Computed values

PBEsol run on Co8N (Fm-3m) finished: bulk modulus = 249 GPa
PET-OMat-S (machine-learned potential) run on RhPd2In6 (P-3m1), (0001) surface, 10.8 Å film finished: surface energy = 0.55 J/m²
PET-OMat-S (machine-learned potential) run on Sr-Cu-Bi compound SrCuBi (R3m) finished: bulk modulus = 35 GPa
PET-OMat-S (machine-learned potential) run on titanium tantalum germanide Ti2TaGe2 (P4/mbm) finished: volume = 16.3 Å³ per atom